Simulation summary

PBEsol (partly with r2SCAN force constants) + T-matrix and Boltzmann transport run on zincblende BP, arsenic incorporated on the boron sublattice (As_B), charge state +1, 1 unpaired electron, free-carrier scattering neglected, defect concentration 1 × 10²⁰ cm⁻³ (remark: the same calculation in r2SCAN missed its lab check on dopants that give free carriers; leaves out scattering by the defect's spin or reorientation; from a small supercell, whose images affect the defect strongly) finished: thermal conductivity (lattice part, 200 K) = 232 W/(m·K), thermal conductivity (lattice part, 400 K) = 119 W/(m·K), thermal conductivity (lattice part, 600 K) = 86.1 W/(m·K)
r2SCAN run on Ga₂O₃ in the amorphous phase, Ga atom (bonded to 4 O; 3.24 Å from the defect) at an O vacancy holding two H (charge 0; as two H on metals; the missing O was bonded to 3 Ga; nearest metals Ga at 1.8 Å, Ga at 1.8 Å, Ga at 2.5 Å, Ga at 3.1 Å and Ga at 3.5 Å) (remark: not checked against measurements; a learned potential made the glass; with the core hole its sign may differ) finished: initial-state ΔBE(Ga 1s) vs. the Ga mean in the defect-free film = 0.03 eV, initial-state ΔBE(Ga 1s) vs. the same atom without the defect = 0.13 eV
harmonic transition-state theory on r2SCAN+rVV10//rev-vdW-DF2 run on Ti(CH₃)* ⟶ Ti(CH₂)* + H* at the Al-terminated (110) facet of γ-phase TiAl (remark: the same calculation in rev-vdW-DF2 missed its lab check on barriers; the barrier may be too low, as DFT didn't follow the whole path; the slab's lower magnetic state isn't used) finished: log10 of the site-normalized backward rate constant in s⁻¹ at unit coverages, 300 °C = 4.0
transition-state theory on HSE06-D3(BJ)//r2SCAN+rVV10 run on Co native oxide surface model: wurtzite CoO(0001), 5.7 OH/nm², all bridging, reaction O-H* + Ru(EtCp)2 → O-Ru(EtCp)* + EtCpH (Ru(EtCp)2 = bis(ethylcyclopentadienyl)ruthenium) at a full inhibitor layer of acetylacetone (enol) (bound by Hacac + OH* → C5H7O2* + H2O; 2.8 per nm²), in-plane cell area 1.40 nm², pressure of the gas 10 Pa (remark: not checked against measurements; a higher saddle may lie on the way; an unconfirmed saddle; other bonds change too; with estimated vibrations) finished: log10 of the net turnover frequency in s⁻¹ at 150 °C, neglecting competing reactions = -47.1, log10 of the net turnover frequency in s⁻¹ at 250 °C, neglecting competing reactions = -38.3, log10 of the net turnover frequency in s⁻¹ at 350 °C, neglecting competing reactions = -32.3
RPBE//rev-vdW-DF2 run on reaction Ir(acac)(CO)2* + H* → Ir(CO)2* + Hacac* on Al/Ir-terminated IrAl(110), Hacac: acetylacetone (enol), acac: acetylacetonate (remark: the saddle is only one stage's, and another may be higher; DFT didn't follow the whole path) finished: E_act vs. separately adsorbed reactants = 1.94 eV
r2SCAN run on amorphous InGaZnO4 of low density (5.24 g/cm³), O atom (bonded to 1 In, 1 Ga and 1 Zn; 2.51 Å from the defect) at interstitial H (charge -1; as a hydroxyl; nearest metals Ga at 2.6 Å, In at 2.7 Å, In at 2.7 Å, In at 2.9 Å and Zn at 3.0 Å) (remark: not checked against measurements; a learned potential made the glass; metals trap two of the electrons, and in HSE06 such forms are almost never as stable as charge +1; includes a lasting rearrangement of the glass; without the cell's charged background, about 0.2 eV higher per unit of positive charge; with the core hole its sign may differ) finished: initial-state ΔBE(O 1s) vs. the O mean in the defect-free film = -0.31 eV, initial-state ΔBE(O 1s) vs. the same atom without the defect = -0.02 eV
r2SCAN ΔSCF on r2SCAN+rVV10 geometries run on surface-hydroxylated m-ZrO₂(1̄11) (4.5 OH_br/nm²), surface Zr atom (bonded to 7 O; 2.0 Å below the surface's top heavy atom; one of 6 alike) (remark: its lab check passed, but had no case like this; less sure for a transition metal in a compound) finished: Zr 3d5/2 core-level shift with respect to the substrate line = 0.14 eV, Zr 3d5/2 BE shift from the substrate line (initial-state part only) = 0.04 eV, core-hole screening contribution to the Zr 3d5/2 BE shift relative to the substrate signal = 0.10 eV
B3LYP-D4/C-PCM run on first intermediate in the aqueous cleavage of the Si-O bond of Si(OH)F2-OSiH3 (a cluster model of SiO2) by HF with H3O⁺, 3 further explicit waters, etchant at 1 mol/L, its parts already together, associative path; at this point: adduct finished: Si–O(leaving group) distance = 1.678 Å